Simulation summary

When GaTiN2 (Pnma) is calculated with DFT-r2SCAN, the formation energy per atom is -0.91 eV per atom.
When Y3MnO6 (C2/m) is calculated with r²SCAN+U (remark: the magnetic order is undecided), the largest atomic magnetic moment is 3.32 Bohr magnetons, the net magnetization is 0.00 T and the energy of the lowest non-ferromagnetic order relative to the ferromagnetic state is -2 meV per magnetic atom.
When Cr6C (Pmmm) is calculated with DFT-r2SCAN, the formation energy per atom is 0.23 eV per atom.
When Pd5Si2F2 (I4/mmm) is calculated with DFT-r2SCAN, the V/N is 14.9 Å^3/atom.
When Ba3TiN3 (P63/m) is calculated with DFT-r2SCAN, the formation energy per atom is -0.96 eV per atom.
When Co4NiPt3 (I4/mmm) is calculated with DFT-r2SCAN, the formation energy per atom is -0.10 eV per atom.
We ran DFT-r2SCAN on Sc2Ge5 (Pmm2) and found that its formation energy per atom is -0.48 eV per atom.
When CuIn3Si2 (Pca21) is calculated with DFT-r2SCAN, the formation energy per atom is 0.03 eV per atom.